DFT results

compound; symmetry; theory; O K-edge linear dichroism [Mb]; E_CBM − E_peak for the first O K-edge XANES peak (BSE) [eV]
Ca₂(O₂)F₂; C2/m, monoclinic; BSE on r2SCAN; 16.41; 5.5
(OF2)(PF5); P-1; BSE on r2SCAN; 24.11; 9.3
AlNOF4; P4bm; BSE on r2SCAN; 15.33; 6.2
TaOF₃; I4/m, tetragonal; BSE on r2SCAN; 3.91; 1.5
SrCa(O₂)₂; C2/m, monoclinic; BSE on r2SCAN; 15.66; 4.1
BiNOF6; P-1; BSE on r2SCAN; 15.02; 6.9
(NO)(BF₄); Pnma, orthorhombic; BSE on r2SCAN; 12.95; 7.6